GeSi2O6 (C2), neutral Si interstitial, 36-atom cell, from the pure elements
functional: DFT-PBEsol
defect formation energy: 1.9 eV

AlGa₅P₆ (Pm, no. 6), neutral Ga vacancy (site 4 of 5), 24-atom host supercell, chemical potentials taken from the elemental phases
functional: DFT-PBE
remark: doubtful: it includes the strain energy of another functional's geometry
defect formation energy: 3.9 eV

InN₅Sc₃Y (Cm, no. 8), neutral Sc vacancy (site 2 of 3), 30-atom host supercell, chemical potentials taken from the elemental phases
functional: DFT-PBE
remark: doubtful: it includes the strain energy of another functional's geometry
defect formation energy: 9.1 eV

MgCdZn2O4 (Pm), neutral Li interstitial, 32-atom cell, from the pure elements
functional: DFT-PBEsol
defect formation energy: -0.5 eV